Relaxed structures from a DFT study of interstitial Fe in In3AlAs4 (P-43m)

They can include metastable forms and reference structures, such as a clean host or a free molecule. Learned potentials proposed many of the starting structures, and made any amorphous part.

A periodic cell (6 Al, 24 As, 1 Fe and 18 In atoms, charge -3, net moment 1 μB), relaxed in DD-RSH-CAM with forces of up to 0.10 eV/Å left:
49
Lattice="-5.9727 -5.9727 5.9727 -5.9727 5.9727 5.9727 -5.9727 0 -11.9455" pbc="T T T"
As -7.393 1.443 -7.497
In -8.928 -2.689 -6.018
Al -5.951 0.133 -5.992
In -8.926 2.925 -5.978
Al -11.954 0.062 -5.92
As -10.644 -4.606 -4.642
As -13.323 -1.476 -4.565
As -7.333 -1.174 -4.516
As -10.559 1.507 -4.491
In -11.847 -2.988 -3.008
In -8.954 0.111 -2.96
In -12.013 3.157 -3.012
In -14.8 -0.054 -2.932
In -3.199 -0.115 -2.935
As -4.884 -1.642 -1.645
As -13.075 1.257 -1.512
As -10.355 -1.519 -1.446
As -16.456 -1.395 -1.376
As -7.374 1.459 -1.368
As -10.521 4.556 -1.362
Al -5.907 -0.057 -0.062
Al -0.122 0.031 -0.053
Al -11.722 -0.098 0.025
In -8.804 -3.003 0.059
In -8.913 3.014 0.057
Fe -14.303 0.797 0.654
As -1.566 -1.416 1.326
As -10.484 -4.467 1.428
As -13.314 -1.516 1.396
As -4.584 1.479 1.384
As -7.322 -1.386 1.479
As -10.363 1.381 1.461
As -7.409 4.558 1.546
In -12.69 2.315 2.3
In -3.025 0.055 2.916
In -5.972 -3.021 3.014
In -5.948 2.996 3.048
In -11.899 -2.966 3.072
In -8.848 0.027 3.069
In -14.817 0.072 3.225
As -7.506 -4.6 4.436
As -4.636 -1.297 4.495
As -10.459 -1.383 4.608
As -7.408 1.52 4.649
As -13.13 1.421 4.797
In -8.913 -3.014 5.948
In -9.181 3.064 5.865
Al -11.836 -0.03 6.189
As -10.393 1.422 7.535

A periodic cell (6 Al, 24 As, 1 Fe and 18 In atoms, charge -3, net moment 3 μB), relaxed in DD-RSH-CAM with forces of up to 0.13 eV/Å left:
49
Lattice="-5.9727 -5.9727 5.9727 -5.9727 5.9727 5.9727 -5.9727 0 -11.9455" pbc="T T T"
As -7.381 1.476 -7.44
As -10.599 -1.288 -7.265
As -10.566 4.457 -7.325
In -8.318 -2.309 -6.367
Al -5.854 0.194 -5.957
Al -11.983 0.152 -5.853
In -8.988 2.883 -5.889
As -10.58 -4.623 -4.622
As -7.194 -0.972 -4.337
As -10.731 1.669 -4.338
In -11.881 -2.982 -3.039
In -9.077 0.166 -2.985
In -3.167 -0.067 -2.888
In -5.98 2.991 -2.94
In -12.404 3.251 -2.523
As -12.927 0.732 -1.782
As -4.852 -1.597 -1.601
As -10.237 -1.656 -1.473
As -7.4 1.452 -1.369
As -10.467 4.574 -1.326
Al -11.641 -0.279 -0.027
Al -0.094 -0.072 0.047
Al -5.874 -0.007 -0.041
In -8.64 -3.034 0.058
In -8.901 3.006 0.078
Fe -14.28 0.965 0.309
As -10.391 -4.383 1.447
As -1.558 -1.461 1.392
As -13.388 -1.415 1.43
As -10.43 1.345 1.402
As -4.54 1.471 1.426
As -7.269 -1.367 1.521
As -7.424 4.579 1.548
In -12.774 2.399 2.129
In -8.942 -0.021 3.049
In -3.031 -0.001 3.009
In -6.021 2.941 3.023
In -5.908 -2.961 3.106
In -14.946 0.083 3.102
As -7.406 -4.633 4.485
As -10.506 -1.445 4.608
As -13.157 1.378 4.6
As -7.49 1.481 4.622
In -8.907 -3.064 5.908
In -9.154 3.088 5.895
Al -11.89 -0.032 6.116
As -7.401 -1.492 7.33
As -10.469 1.433 7.498
In -9.023 -0.21 8.944

A periodic cell (6 Al, 24 As, 1 Fe and 18 In atoms, charge -1, net moment 3 μB), relaxed in DD-RSH-CAM:
49
Lattice="-5.9727 -5.9727 5.9727 -5.9727 5.9727 5.9727 -5.9727 0 -11.9455" pbc="T T T"
As -7.38 1.46 -7.465
Al -11.949 0.039 -5.96
Al -5.94 0.136 -5.971
In -8.945 2.932 -5.972
In -8.889 -2.739 -5.949
As -10.578 -4.57 -4.585
As -13.34 -1.438 -4.563
As -7.306 -1.225 -4.503
As -10.514 1.431 -4.513
In -11.89 -2.948 -2.993
In -14.903 -0.023 -3.009
In -11.933 3.057 -3.041
In -3.129 -0.089 -2.892
In -8.92 0.075 -2.929
As -4.823 -1.61 -1.623
As -13.33 1.435 -1.516
As -16.463 -1.422 -1.406
As -10.461 -1.428 -1.424
As -7.348 1.465 -1.374
As -10.56 4.522 -1.357
Al -5.866 -0.046 -0.048
Al -0.058 -0.007 -0.023
In -8.879 3.036 0.042
In -8.872 -2.919 0.051
Al -11.817 0.052 0.053
Fe -14.274 0.702 0.692
As -10.436 -4.488 1.426
As -13.348 -1.516 1.442
As -1.49 -1.436 1.382
As -10.313 1.405 1.447
As -4.531 1.448 1.419
As -7.311 -1.386 1.476
As -7.394 4.588 1.523
In -12.636 2.28 2.286
In -11.868 -3.009 3.033
In -5.968 -3.038 2.991
In -2.988 0.013 2.964
In -5.963 2.981 3.005
In -8.857 -0.003 3.064
In -14.892 0.013 3.222
As -7.452 -4.58 4.511
As -4.588 -1.388 4.516
As -10.492 -1.396 4.582
As -7.397 1.5 4.618
As -13.28 1.442 4.721
In -9.102 3.097 5.872
In -8.934 -2.99 5.966
Al -11.902 -0.008 6.087
As -10.451 1.441 7.423

A periodic cell (6 Al, 24 As, 1 Fe and 18 In atoms, charge +2, net moment 4 μB), relaxed in HSE06:
49
Lattice="-5.9727 -5.9727 5.9727 -5.9727 5.9727 5.9727 -5.9727 0 -11.9455" pbc="T T T"
In -8.935 -0.01 -8.956
As -10.487 -1.432 -7.409
As -7.34 1.389 -7.418
Al -11.9 -0.004 -5.973
In -8.918 2.864 -5.969
In -8.919 -2.888 -5.942
Al -5.925 -0.004 -5.943
As -13.309 -1.471 -4.563
As -10.474 -4.569 -4.535
As -7.33 -1.433 -4.502
As -10.479 1.386 -4.498
As -4.489 1.429 -4.539
As -13.369 4.53 -4.533
In -8.887 -0.011 -2.958
In -2.955 -0.014 -2.967
In -11.853 3.046 -3.036
In -11.921 -2.955 -2.93
In -5.853 2.911 -2.892
As -10.428 -1.453 -1.417
As -16.449 -1.43 -1.4
As -4.498 -1.438 -1.416
As -13.315 1.425 -1.425
As -7.366 1.418 -1.397
As -10.478 4.505 -1.374
In -8.888 -2.993 0.038
Fe -14.777 -0.015 0.015
Al -11.807 -0.007 0.017
Al -5.92 -0.016 0.019
Al -0.025 -0.004 0.011
In -8.891 2.97 0.044
As -13.316 -1.448 1.449
As -4.487 1.426 1.439
As -7.339 -1.44 1.452
As -10.445 1.427 1.469
As -7.358 4.553 1.456
In -5.935 -3.006 3.002
In -8.882 -0.014 2.996
In -5.969 2.939 2.957
In -11.88 2.971 3.012
In -14.891 -0.006 3.115
As -7.376 -4.546 4.54
As -10.455 -1.414 4.552
As -13.311 1.437 4.572
As -7.356 1.43 4.566
In -8.927 -3.005 5.967
Al -11.898 -0.016 5.99
In -8.929 2.972 5.97
As -10.481 1.434 7.407
In -8.918 -0.034 8.863

A periodic cell (6 Al, 24 As and 18 In atoms), relaxed in DD-RSH-CAM with forces of up to 0.12 eV/Å left:
48
Lattice="-5.9727 -5.9727 5.9727 -5.9727 5.9727 5.9727 -5.9727 0 -11.9455" pbc="T T T"
As -7.39 -1.409 -10.526
As -10.503 -1.418 -7.41
As -7.396 1.437 -7.41
Al -11.933 -5.945 -5.978
In -8.935 -2.97 -5.986
Al -11.931 0.013 -5.978
Al -5.957 0.021 -5.98
In -8.948 2.996 -5.983
As -10.501 -4.512 -4.547
As -13.359 -1.417 -4.548
As -7.383 -1.408 -4.549
As -10.504 1.445 -4.548
As -4.529 1.442 -4.545
In -11.939 -2.986 -2.988
In -5.964 -2.954 -2.984
In -8.952 0.008 -2.993
In -2.975 0.01 -2.987
In -11.931 3.009 -2.998
As -16.478 -1.408 -1.428
As -10.517 -1.415 -1.436
As -4.535 -1.419 -1.432
As -13.361 1.445 -1.444
As -7.393 1.44 -1.437
As -10.501 4.567 -1.436
In -8.955 -2.974 -0.01
Al -11.937 0.022 -0.004
Al -5.962 0.018 -0.004
In -8.949 2.998 -0.008
As -13.367 -1.414 1.419
As -7.396 -1.41 1.417
As -4.533 1.45 1.423
As -10.511 1.455 1.428
As -7.391 4.559 1.423
In -11.939 -2.974 2.978
In -5.967 -2.967 2.974
In -14.914 0.024 2.978
In -8.954 0.016 2.976
In -2.979 0.01 2.974
In -5.961 3.006 2.984
As -7.393 -4.524 4.535
As -10.514 -1.412 4.537
As -13.363 1.448 4.534
As -7.389 1.438 4.535
In -8.95 -2.966 5.965
Al -11.936 0.02 5.968
In -8.941 2.996 5.964
As -10.503 1.448 7.395
In -8.949 0.011 8.948
